DFT results

* ZrNb3Ga2C2 (P3m1): DFT-r2SCAN (remark: metallic, and in good metals electrons carry most of the heat) bulk over shear modulus 1.63, longitudinal sound speed 6.57 km/s, transverse sound speed 3.82 km/s, mean sound speed 4.24 km/s, Debye temperature 512 K, minimum lattice thermal conductivity 1.3 W/(m K)
* MnRhTe4 (P2/m, #10): r2SCAN+rVV10 elastic constant (C44) 24.2 GPa, elastic constant (C55) 15.6 GPa, elastic constant (C66) 19.2 GPa, elastic constant (C15) -1.3 GPa, elastic constant (C25) -7.4 GPa, elastic constant (C35) 8.5 GPa